Task: estimate the DFT (r2SCAN) result for NbP (I41md).
Answer: formation energy -1.11 eV/atom

Q: What does DFT (r2SCAN) give for La4Co3Ru (R-3m)?
A: The magnetic moment is 0.00 μB/atom.

Q: What does DFT (r2SCAN) give for LaMoGa (P4/nmm)?
A: The volume is 22.6 Å³/atom.

Q: What does hybrid DFT (HSE06) give for Cd3ZnTe4 (P-43m)?
A: The computed band gap is 1.71 eV.